Simulation summary

At the transition-state theory on rev-vdW-DF2//r2SCAN+rVV10 (no better than guessing on published processes) level, the initial uptake of (1-ethyl-1,4-cyclohexadiene)(ethylbenzene)ruthenium after the inhibitor bis(dimethylamino)dimethylsilane (100 Pa; a full layer wherever it stays) on pristine Ru(0001) against a methylated amorphous SiO$_2$ model of SiOCH bearing 2.8 Si-CH$_3$ and 1.4 OH groups per nm² (10 Pa precursor partial pressure) (remark: this method missed its lab check on sticking probabilities; first steps on ideal surfaces, not a film's selectivity; one patch of a glass that a learned potential made; the slab may have a lower form; this approach missed its lab check on selectivity; uptake on Ru(0001) is rough; uptake on SiOCH may be too low) shows a log10 of the uptake rate ratio of Ru(0001) to SiOCH at 150 °C of -9.1.